Simulation summary

According to PBE, BaCaFeH6 (F-43m) has a ΔHf of -0.55 eV per atom.